compound	system	functional	remark	result
amorphous Ga-Zn-O with Ga:Zn = 1:5	O atom (of a hydroxyl; neighbours Zn at 2.01 Å (which has 4 O), Zn at 2.03 Å (3 O), Zn at 2.06 Å (4 O); H at 0.980 Å; 0.98 Å from the defect) at interstitial H (charge -1; as a hydroxyl; nearest metals Zn at 2.4 Å, Zn at 2.5 Å, Zn at 2.5 Å, Zn at 2.6 Å and Ga at 2.8 Å)	LAK on r²SCAN geometries	such values missed their lab check; a learned potential made the glass; metals trap two of the electrons, and in HSE06 such forms are almost never as stable as charge +1; includes a lasting rearrangement of the glass	NQCC C_Q for ¹⁷O -5.38 MHz; EFG asymmetry parameter η 0.07
amorphous In-Ga-Zn oxide (In:Ga:Zn = 5:1:6)	O atom (bonded to 1 In, 1 Ga and 1 Zn; to 1 In, 1 Ga and 2 Zn without the defect; 2.72 Å from the defect) at an O vacancy holding two H (charge 0; as two H on metals; the missing O was bonded to 4 Zn; nearest metals Zn at 1.9 Å, Zn at 1.9 Å, Zn at 1.9 Å, Zn at 2.2 Å and Ga at 3.5 Å)	r²SCAN	such values missed their lab check; a learned potential made the glass	NQCC C_Q for ¹⁷O 4.69 MHz; EFG asymmetry parameter η 0.12
amorphous In-Ga-O with In:Ga = 3:1	O atom (bonded to 2 In and 1 Ga at 1.86 to 2.18 Å), defect-free, melt-quenched sample 8	LAK on r²SCAN geometries	such values missed their lab check; a learned potential made the glass	NQCC C_Q for ¹⁷O 3.68 MHz
amorphous In-Zn-O with In:Zn = 1:1	O atom (bonded to 2 In and 2 Zn; 3.35 Å from the defect) (the lower in coupling of 2 such) at an O vacancy (charge 0; the missing O was bonded to 1 In and 2 Zn; nearest metals Zn at 1.7 Å, In at 1.8 Å, Zn at 2.3 Å, Zn at 3.4 Å and Zn at 3.5 Å)	r²SCAN	such values missed their lab check; a learned potential made the glass; the structure isn't a minimum in HSE06	NQCC C_Q for ¹⁷O -1.18 MHz; EFG asymmetry parameter η 0.80
low-density a-InGaZnO₄ (ρ = 5.24 g/cm³)	O atom (bonded to 1 In, 1 Ga and 2 Zn; 2.95 Å from the defect) at an O vacancy (charge +2; the missing O was bonded to 1 In, 1 Ga and 1 Zn; nearest metals Ga at 2.4 Å, In at 2.5 Å, Zn at 2.6 Å, Ga at 2.8 Å and Zn at 3.3 Å)	HSE06 on r²SCAN geometries	such values missed their lab check; a learned potential made the glass	NQCC C_Q for ¹⁷O 3.27 MHz
amorphous In-Ga-Zn oxide (In:Ga:Zn = 1:2:1)	O atom (bonded to 3 Ga; 3.02 Å from the defect) at an O vacancy (charge +2; the missing O was bonded to 1 In and 2 Ga; nearest metals Ga at 2.1 Å, Ga at 2.3 Å, In at 3.2 Å, In at 3.4 Å and Ga at 3.5 Å)	LAK on r²SCAN geometries	such values missed their lab check; a learned potential made the glass; the structure isn't a minimum in HSE06; includes a lasting rearrangement of the glass	NQCC C_Q for ¹⁷O 4.62 MHz
amorphous In-Ga-Zn oxide (In:Ga:Zn = 3:1:2)	O atom (bonded to 2 In and 2 Ga; 3.58 Å from the defect) at an O vacancy holding two H (charge 0; as two H on metals; the missing O was bonded to 4 In; nearest metals In at 2.1 Å, In at 2.2 Å, In at 2.5 Å, In at 2.5 Å and Ga at 3.6 Å)	LAK on r²SCAN geometries	such values missed their lab check; a learned potential made the glass	NQCC C_Q for ¹⁷O 3.60 MHz
amorphous In-Zn oxide (In:Zn = 1:5)	O atom (bonded to 1 In and 3 Zn at 1.95 to 2.29 Å), defect-free, quenched sample 6	LAK on r²SCAN geometries	such values missed their lab check; a learned potential made the glass	NQCC C_Q for ¹⁷O -2.81 MHz
amorphous In-Ga-O with In:Ga = 1:1	O atom (bonded to 3 In; 3.36 Å from the defect) at an O vacancy holding one H (charge +1; as H on metal; the missing O was bonded to 3 In and 1 Ga; nearest metals Ga at 1.9 Å, In at 2.3 Å, In at 2.6 Å, In at 2.7 Å and Ga at 3.6 Å)	HSE06 on r²SCAN geometries	such values missed their lab check; a learned potential made the glass	NQCC C_Q for ¹⁷O 4.59 MHz
amorphous In-Zn-O with In:Zn = 2:1	O atom (bonded to 4 In; 3.13 Å from the defect) at an O vacancy holding two H (charge +2; as one H on metal and a hydroxyl; the missing O was bonded to 4 In; nearest metals In at 1.9 Å, In at 2.0 Å, In at 2.4 Å, In at 2.6 Å and In at 3.3 Å)	r²SCAN	such values missed their lab check; a learned potential made the glass; includes a lasting rearrangement of the glass	NQCC C_Q for ¹⁷O 2.32 MHz; EFG asymmetry parameter η 0.45
amorphous In-Ga-O with In:Ga = 1:5	O atom (bonded to 3 Ga; 2.35 Å from the defect) at an O vacancy holding one H (charge -1; as H on metal; the missing O was bonded to 1 In and 2 Ga; nearest metals Ga at 1.7 Å, In at 1.8 Å, Ga at 2.2 Å, Ga at 3.2 Å and Ga at 3.3 Å)	LAK on r²SCAN geometries	such values missed their lab check; a learned potential made the glass; metals trap two of the electrons, and in HSE06 such forms are almost never as stable as charge +1	NQCC C_Q for ¹⁷O 5.70 MHz
non-crystalline Ga₂O₃	O atom (bonded to 3 Ga; 3.75 Å from the defect) at interstitial H (charge -1; as H on metal; nearest metals Ga at 1.5 Å, Ga at 2.4 Å, Ga at 3.1 Å, Ga at 3.2 Å and Ga at 3.3 Å)	HSE06 on r²SCAN geometries	such values missed their lab check; a learned potential made the glass; usually not the lowest form at this charge	NQCC C_Q for ¹⁷O 5.42 MHz
amorphous In-Ga-Zn oxide (In:Ga:Zn = 1:3:6)	O atom (bonded to 1 Ga and 2 Zn; 2.85 Å from the defect) at interstitial H (charge +1; as a hydroxyl; nearest metals Zn at 2.5 Å, Zn at 2.5 Å, Zn at 2.6 Å, Ga at 3.1 Å and In at 3.6 Å)	r²SCAN	such values missed their lab check; a learned potential made the glass; includes a lasting rearrangement of the glass	NQCC C_Q for ¹⁷O 5.07 MHz; EFG asymmetry parameter η 0.21
amorphous In-Ga-O with In:Ga = 2:1	O atom (bonded to 2 In and 1 Ga; 3.15 Å from the defect) at interstitial H (charge -1; as H on metal; nearest metals In at 1.8 Å, In at 2.0 Å, In at 2.1 Å, Ga at 3.2 Å and In at 3.5 Å)	HSE06 on r²SCAN geometries	such values missed their lab check; a learned potential made the glass; usually not the lowest form at this charge	NQCC C_Q for ¹⁷O 4.77 MHz
amorphous In2O3	O atom (bonded to 4 In at 2.08 to 2.51 Å), defect-free, quenched sample 6	r²SCAN with semicore states	such values missed their lab check; a learned potential made the glass	NQCC C_Q for ¹⁷O 2.87 MHz
amorphous In-Zn-O with In:Zn = 1:3	O atom (bonded to 2 In and 2 Zn; to 2 In and 1 Zn without the defect; 3.36 Å from the defect) at interstitial H (charge +1; as a hydroxyl; nearest metals Zn at 2.4 Å, Zn at 2.4 Å, Zn at 2.5 Å, Zn at 2.5 Å and In at 3.0 Å)	r²SCAN	such values missed their lab check; a learned potential made the glass; includes a lasting rearrangement of the glass	NQCC C_Q for ¹⁷O -3.48 MHz; EFG asymmetry parameter η 0.81
a-InGaZnO (In:Ga:Zn = 2:3:1)	O atom (bonded to 2 In and 1 Ga; 2.58 Å from the defect) at an O vacancy holding two H (charge 0; as two H on metals; the missing O was bonded to 1 In, 2 Ga and 1 Zn; nearest metals Ga at 2.0 Å, Ga at 2.2 Å, In at 2.3 Å, Zn at 2.8 Å and Ga at 3.4 Å)	r²SCAN	such values missed their lab check; a learned potential made the glass	NQCC C_Q for ¹⁷O 4.87 MHz; EFG asymmetry parameter η 0.49
amorphous In-Zn-O with In:Zn = 1:2	O atom (bonded to 4 In; 2.73 Å from the defect) at interstitial H (charge -1; as a hydroxyl; nearest metals Zn at 2.4 Å, Zn at 2.4 Å, In at 2.6 Å, In at 2.7 Å and Zn at 2.7 Å)	LAK on r²SCAN geometries	such values missed their lab check; a learned potential made the glass; it may ionize in a larger cell; metals trap two of the electrons, and in HSE06 such forms are almost never as stable as charge +1; includes a lasting rearrangement of the glass	NQCC C_Q for ¹⁷O -3.13 MHz
amorphous In-Ga-Zn oxide (In:Ga:Zn = 3:2:1)	O atom (bonded to 3 In and 1 Zn; 3.59 Å from the defect) at an O vacancy holding one H (charge -1; as H on metal; the missing O was bonded to 1 In, 2 Ga and 1 Zn; nearest metals Ga at 1.8 Å, In at 1.9 Å, Ga at 2.3 Å, Zn at 2.3 Å and Ga at 3.5 Å)	r²SCAN	such values missed their lab check; a learned potential made the glass; metals trap two of the electrons, and in HSE06 such forms are almost never as stable as charge +1	NQCC C_Q for ¹⁷O 2.43 MHz; EFG asymmetry parameter η 0.48
a-InGaZnO (In:Ga:Zn = 1:3:2)	O atom (bonded to 1 In and 2 Ga; 3.04 Å from the defect) at an O vacancy with one H 2.2 Å away (charge -1; as H on metal; the missing O was bonded to 3 Ga; the metals nearest to the vacant site are Ga at 1.6 Å, Ga at 1.6 Å, Ga at 2.5 Å, Ga at 3.2 Å and Ga at 3.3 Å)	HSE06 on r²SCAN geometries	such values missed their lab check; a learned potential made the glass; metals trap two of the electrons, and in HSE06 such forms are almost never as stable as charge +1	NQCC C_Q for ¹⁷O 6.19 MHz
a-InGaZnO (In:Ga:Zn = 1:1:2)	O atom (bonded to 1 Ga and 2 Zn; 3.06 Å from the defect) at an O vacancy holding one H (charge +1; as H on metal; the missing O was bonded to 1 Ga and 3 Zn; nearest metals Zn at 1.8 Å, Zn at 1.8 Å, Zn at 2.2 Å, Ga at 2.7 Å and Zn at 3.3 Å)	r²SCAN	such values missed their lab check; a learned potential made the glass	NQCC C_Q for ¹⁷O 4.58 MHz; EFG asymmetry parameter η 0.33
a-InGaZnO (In:Ga:Zn = 1:4:1)	O atom (bonded to 2 Ga and 1 Zn; 3.60 Å from the defect) at interstitial H (charge +1; as a hydroxyl; nearest metals Ga at 2.3 Å, In at 2.5 Å, In at 2.5 Å, Ga at 2.6 Å and Ga at 2.8 Å)	r²SCAN	such values missed their lab check; a learned potential made the glass	NQCC C_Q for ¹⁷O 5.47 MHz; EFG asymmetry parameter η 0.41
amorphous Ga-Zn-O with Ga:Zn = 2:1	O atom (bonded to 3 Ga at 1.87 to 1.93 Å) (the lower in coupling of 2 such), defect-free, melt-quenched sample 6	LAK on r²SCAN geometries	such values missed their lab check; a learned potential made the glass	NQCC C_Q for ¹⁷O 5.50 MHz
amorphous In-Ga-Zn oxide (In:Ga:Zn = 3:1:1)	O atom (bonded to 2 In, 1 Ga and 1 Zn at 1.89 to 2.39 Å), defect-free, quenched sample 5	r²SCAN with semicore states	such values missed their lab check; a learned potential made the glass	NQCC C_Q for ¹⁷O 4.40 MHz
a-InGaZnO (In:Ga:Zn = 2:1:3)	O atom (bonded to 1 Ga and 2 Zn; 3.67 Å from the defect) at an O vacancy (charge +2; the missing O was bonded to 2 In and 2 Zn; nearest metals Zn at 2.1 Å, In at 2.3 Å, In at 2.3 Å, Zn at 2.4 Å and Zn at 3.5 Å)	LAK on r²SCAN geometries	such values missed their lab check; a learned potential made the glass	NQCC C_Q for ¹⁷O 2.96 MHz
amorphous Ga-Zn-O with Ga:Zn = 5:1	O atom (bonded to 3 Ga at 1.86 to 1.90 Å), defect-free, melt-quenched sample 5	LAK on r²SCAN geometries	such values missed their lab check; a learned potential made the glass	NQCC C_Q for ¹⁷O 5.92 MHz
amorphous In-Zn-O with In:Zn = 5:1	O atom (bonded to 2 In and 2 Zn; 2.91 Å from the defect) at an O vacancy holding two H (charge +2; as one H on metal and a hydroxyl; the missing O was bonded to 3 In; nearest metals In at 2.0 Å, In at 2.1 Å, In at 2.3 Å, Zn at 3.4 Å and In at 3.6 Å)	HSE06 on r²SCAN geometries	such values missed their lab check; a learned potential made the glass	NQCC C_Q for ¹⁷O 2.86 MHz
a-InGaZnO (In:Ga:Zn = 10:1:1)	O atom (bonded to 4 In; 2.83 Å from the defect) at an O vacancy holding one H (charge -1; as H on metal; the missing O was bonded to 3 In and 1 Ga; nearest metals In at 1.8 Å, Ga at 1.9 Å, In at 2.4 Å, In at 2.8 Å and In at 3.4 Å)	r²SCAN	such values missed their lab check; a learned potential made the glass; it may ionize in a larger cell; metals trap two of the electrons, and in HSE06 such forms are almost never as stable as charge +1	NQCC C_Q for ¹⁷O 2.51 MHz; EFG asymmetry parameter η 0.46
amorphous Ga-Zn-O with Ga:Zn = 1:2	O atom (bonded to 4 Zn; 3.79 Å from the defect) at an O vacancy (charge 0; the missing O was bonded to 1 Ga and 3 Zn; nearest metals Zn at 1.7 Å, Zn at 1.8 Å, Zn at 1.9 Å, Ga at 3.0 Å and Zn at 3.2 Å)	r²SCAN	such values missed their lab check; a learned potential made the glass; includes a lasting rearrangement of the glass	NQCC C_Q for ¹⁷O 2.49 MHz; EFG asymmetry parameter η 0.80
amorphous In-Ga-O with In:Ga = 1:2	O atom (bonded to 1 In and 2 Ga at 1.84 to 2.20 Å), defect-free, melt-quenched sample 7	r²SCAN with semicore states	such values missed their lab check; a learned potential made the glass	NQCC C_Q for ¹⁷O -4.32 MHz